When MgHgZn2Te4 (P3m1) (-3% biaxial strain in the (0001) plane, other dimensions held) is calculated with r2SCAN meta-GGA, the energy relative to the unstrained cell is 18.78 meV/atom and the mean in-plane stress, positive in tension is -3.388 GPa.

We ran PET-MAD-S 1.6 (machine-learned potential) on ordered Cd0.8Hg0.2Te (R3m) ([11-20]–[0001] shear strain: +1.5%) and found that its energy relative to the unstrained cell is 0.226 meV/atom and its shear stress is 0.137 GPa.